Simulation summary

When a neutral Y-site vacancy (V_Y) in YPdGa (Pnma, No. 62) (under yttrium-rich conditions) is calculated with r²SCAN, the unrelaxed formation energy is 3.54 eV and the change of net moment is 0.0 μB.
We ran r²SCAN on a neutral Nb vacancy in NbIr3 (Pm-3m) (Nb-rich) and found that its unrelaxed formation energy is 4.69 eV and its change of net moment is 0.0 μB.
We ran r²SCAN on a neutral Mg-site vacancy (V_Mg) in YMgPd (P-62m, No. 189) (under magnesium-rich conditions) and found that its unrelaxed formation energy is 1.55 eV and its change of net moment is 0.0 μB.
We ran r²SCAN on a neutral Tb-site vacancy (V_Tb) in Tb2RuB6 (Pbam, No. 55) (4g site at (0.06, 0.13, 0), under Tb-rich conditions) and found that its unrelaxed formation energy is 4.86 eV and its change of net moment without 4f moments is 0.0 μB.